At the rVV10 level, Hf2PtS4Se2 (No. 156) shows a hole effective mass (harmonic mean over directions) of 1.581 m_e, a Hill shear modulus of 25.61 GPa, a polycrystalline Young's modulus (Hill) of 63.69 GPa, a C11 of 137.0 GPa and a C12 of 32.32 GPa.